Pt3Pd2 in I4/mmm, (110) surface, 7.8 Å film by r2SCAN+SOC → work function 5.4 eV
TiMnAl2 in P4/mmm, (110) surface, 3.9 Å film by HSE06 → work function 4.0 eV
Pt₂PdGe₄ in R3̄m, rhombohedral, (101̄1) slab, 10.2 Å thick film by r2SCAN+SOC → work function 4.8 eV
YPtAg2 in I4/mmm, (100) surface, 8.0 Å film by r²SCAN → work function 3.9 eV